DFT results

[DFT (LDA)] (110)-oriented tetragonal CuAg3La4 surface (space group P4/mmm), film thickness 10.5 Å (remark: doubtful): density of electronic states g(E) within roughly 0.2 eV on either side of the Fermi level = 1.089 states/eV per atom
[DFT (r2SCAN)] Ti3PdNi2 (space group P4/mmm): density of electronic states g(E) within roughly 0.2 eV on either side of the Fermi level = 1.314 states/eV per atom